AgPd2Sb, (110) slab, thickness t ≈ 9 Å (ordered-cell indices), Cu substitution at the outermost Ag sites by DFT (r2SCAN) -> electron work function 4.71 eV